Crystal  Space group  Case  Functional  Remark  Result
NbMoSeTe3  P3m1, no. 156  -3% equibiaxial strain in (0001)  DFT (LDA)  -  magnetic moment 0.00 μ_B/atom
Na2AuF  R-3m, no. 166  -  r2SCAN-L  -  DOS within ~0.2 eV of E_F 0.187 states/eV per atom; average v_F 8.897 10⁵ m/s
LaTaO4  Cmc21, no. 36  ε_[010] = +1%, uniaxial  hybrid DFT (HSE06)  -  calculated energy gap 4.96 eV
CaTl2SiSe4  I-42m, no. 121  -  DFT (PBEsol)  doubtful  ε_s 24.2
MgGa2GeN4  I-42m, no. 121  under uniaxial strain of -1.5% in the [001] direction, other dimensions fixed  DFT (r2SCAN)  -  E_strain 1.971 meV atom⁻¹; longitudinal stress in uniaxial tension (+) or compression (−) -3.661 GPa
TiNb2Si2C5  P3m1  -  hybrid DFT (HSE06)  without LO-TO splitting  highest phonon wavenumber at q = 0 (without LO–TO splitting) 810 cm^-1
Sc2CF2  P-3m1, no. 164  -  HSE06+D3(BJ)  -  c33 59.84 GPa; c44 76.28 GPa; Voigt-Reuss-Hill Poisson ratio ν_VRH 0.193
Cs2LiInCl6  P-3m1, no. 164  ε_[1-100] = -0.75%, uniaxial  hybrid DFT (HSE06)  -  a-axis lattice constant 7.396 Å; c-axis length 6.302 Å; density ρ 3.322 g/cm³; average nearest-neighbor distance ⟨d_NN⟩ 2.763 Å; shortest Cl–X distance (X in the first shell) 2.521 Å; distance from Cl to its farthest first-shell neighbor 2.588 Å
Sc2MoAl2Ga  C2/m, no. 12  strained +3.6% in shear between [010] and [100]  PET-OMAD-S (machine-learned potential)  without LO-TO splitting  highest phonon wavenumber at q = 0 (without LO–TO splitting) 425 cm^-1
Ta5NbCN2  P3m1  -  PET-OMat-S (machine-learned potential)  -  bulk modulus B 242 GPa
ordered In1.5Ga0.5O3  R3, no. 146  -  DFT (LDA)  doubtful: it includes the strain energy of another functional's geometry  formation energy -1.99 eV/atom
MgSeO4  I-4, no. 82  -0.75% equibiaxial strain in (001)  DFT (r2SCAN)  -  (001) out-of-plane strain 0.853 %